r²SCAN predicts that tetragonal WPtAl (No. 119) has a density of states within about 0.4 eV of the Fermi energy of 0.443 states/eV per atom.
r²SCAN gives a neutral vacancy on the Al sublattice (next to 8 Al and 4 Ti) in r-TiAl2 (24-atom cell) a density of states within about 0.4 eV of the Fermi energy of 0.461 states/eV per atom.
r2SCAN+SOC gives a neutral Ti antisite on the Mo site in triclinic Ti4Mo (No. 2) (30-atom cell) a density of states within about 0.4 eV of the Fermi energy of 1.309 states/eV per atom.
DFT-LDA gives orthorhombic MnFe3PdNi5 (No. 25) a density of states within about 0.4 eV of the Fermi energy of 1.238 states/eV per atom, a spin polarization near the Fermi level of -6.78 % and a largest local spin magnetic moment μ_spin of 2.549 Bohr magnetons.
GGA-PBEsol gives tetragonal MgCu2SnSe4 (No. 111) (remark: doubtful: the average over energy may be far from the value at the Fermi level itself, and can even change the other way) a density of states within about 0.4 eV of the Fermi energy of 0.232 states/eV per atom.
r²SCAN predicts that an Y atom occupying a Sn lattice site in NiAs-type AuSn (6.25% Y) has a density of states within about 0.4 eV of the Fermi energy of 0.341 states/eV per atom.
r²SCAN predicts that a neutral vacancy on the Zr sublattice (site 2 of 5) in tetragonal Mg3HfZr12 (No. 123) (32-atom cell) has a density of states within about 0.4 eV of the Fermi energy of 1.067 states/eV per atom.
HSE predicts that tetragonal ZrV2Ga4 (No. 139) has a density of states within about 0.4 eV of the Fermi energy of 0.311 states/eV per atom.